compound, case, functional, remark, isotropic HFCC of ²⁹Si [MHz], anisotropic ²⁹Si hyperfine constant b (A∥ = a + 2b) [MHz]
silicon-I, "Cr(i)–Al(Si) pair, charge +1, spin 2, about Cs symmetry, nucleus: Si with 4 Si at 2.33 to 2.41 Å and 1 Cr at 2.55 Å, 2.55 Å from the atom with the most spin", PBEsol on HSE06 geometries, the isotropic part lacks core polarization, 5.80, 0.97